Computed values

| compound | space group | system | method | theoretical gap between filled and empty levels [eV] |
|---|---|---|---|---|
| orthorhombic Ga4NP3 | Pmm2 | silicon on the phosphorus site (site 1 of 2), 1/12 substitution | r2SCAN | 0.000 |